First-principles data

Crystal; Symmetry; Case; Theory; Remark; Result
Co; Fm-3m; Sc substituting for Co, 1 in 27; PBEsol+DMFT; -; "max. long-lived d moment (PM state) 0.697 Bohr magnetons; largest instantaneous d-shell moment m_inst 1.608 Bohr magnetons"
Mg2Zn3Ga4(110) surface; Fmmm, #69; 8.8 Å thin film; PET-OMAD-S (machine-learned potential); doubtful: the cells may differ in a second way, such as a distortion that only some of them made, so their differences needn't come from the stated change; surface energy γ 0.66 J/m2
ScOF; P4_12_12, #92; Cl dopant on an O site, with 25% chlorine; r²SCAN; -; "calculated maximum bandgap in the neighbourhood of the Fermi energy 4.423 eV; calculated HOMO-LUMO energy gap ΔEHL 0.000 eV"
YScInAl; P4mm; neutral Y-on-In antisite, 32-atom cell, from the pure elements; GGA-PBEsol; -; E_form 1.22 eV
ZrNb2C3; Immm; (010) surface, 4.5 Å film; r²SCAN; -; E_vac − EF 3.08 eV
FeCo6Ga3; P2_1/m, #11; -; HSE06; -; calculated electronic band gap 0.00 eV
MoWPt4; C2/m; -; r²SCAN; -; volume 15.2 Å³ per atom
SrCuMnTe3(010) surface; P2_1/m, #11; 6.2 Å thin film; PBEsol+DMFT; -; "max. long-lived d moment (PM state) 4.112 Bohr magnetons; largest instantaneous d-shell moment m_inst 4.182 Bohr magnetons"
B2 VRu; Pm-3m, #221; Bi dopant on a Ru site, on 1 of 16 sublattice sites; HSE06; -; substitution energy E_sub 3.07 eV
Pt2AgSe4; I4_1/amd, #141; Pd dopant on a Pt site, on 1 of 8 sublattice sites; r²SCAN; -; "a-axis lattice constant 7.612 Å; lattice constant c 10.77 Å; mean dopant-site bond length (CN = 6) 2.566 Å; atomic volume change ΔΩ/Ω0 -0.018 %"
TiRuO3; R-3, #148; neutral antisite Ti on the Ru sublattice, 40-atom supercell, referenced to the pure elements; GGA-PBEsol; -; E_form -5.60 eV
Sc2GeSb2Te7; P-3m1, #164; -; r²SCAN; -; "calculated maximum bandgap in the neighbourhood of the Fermi energy 0.328 eV; calculated HOMO-LUMO energy gap ΔEHL 0.328 eV"
Co2NiAl3; P3m1, #156; neutral Al vacancy (next to 6 Al, 3 Co and 3 Ni), 54-atom supercell, referenced to the pure elements; BEEF-vdW; doubtful: it includes the strain energy of another functional's geometry; E_form 1.85 eV
Sr2LuBiO6; C2/m, #12; neutral native Sr interstitial, 30-atom simulation cell; GGA-PBEsol; -; "calculated maximum bandgap in the neighbourhood of the Fermi energy 1.025 eV; calculated HOMO-LUMO energy gap ΔEHL 0.748 eV"
TiTaMoRh(110) surface; F-43m, #216; 4.4 Å thin film; HSEsol+SOC; -; N(E) within ~0.2 eV of EF 0.496 states/eV per atom
Li3SmBi2(10-10) surface; P-3m1, #164; 4.1 Å thin film; GGA-PBEsol; -; E_vac − EF 3.24 eV
SiAs2; -; nanosheet; HSE06; -; "calculated maximum bandgap in the neighbourhood of the Fermi energy 2.115 eV; calculated HOMO-LUMO energy gap ΔEHL 2.115 eV"
RbLi2F3(100) surface; Immm, #71; 7.7 Å thin film; HSE06; -; surface energy γ 0.38 J/m2
Mn2Fe2Co; R3m, #160; -; SevenNet-l3i5 (machine-learned potential); -; heat of formation 0.02 eV/atom
Y2GeCl2; R-3m, #166; -; rVV10; -; lowest ω_opt(Γ) (< 0 if imaginary) 97.22 cm-1
ZrNbMn4; F-43m, #216; neutral antisite Mn on the Zr sublattice, 24-atom simulation cell; r²SCAN+rVV10; -; "N(E) within ~0.4 eV of EF 0.889 states/eV per atom; spin polarization near the Fermi level 26.75 %; cell spin magnetic moment 25.5 Bohr magnetons; largest on-site spin moment 3.562 Bohr magnetons"
Sc5Bi4Se(110) surface; I4/mmm, #139; 11.7 Å thin film; GGA-PBEsol; -; E_vac − EF 4.04 eV
Ta3Mo3C4N2; P2, #3; -; PET-OMAD-S (machine-learned potential); -; "polycrystalline transverse sound velocity 4.125 km/s; Debye temperature (elastic) 621.5 K"
RbNiBr3(10-10) surface; P6_3/mmc, #194; 18.8 Å thin film; WC; not the ground state; largest on-site spin moment 1.376 Bohr magnetons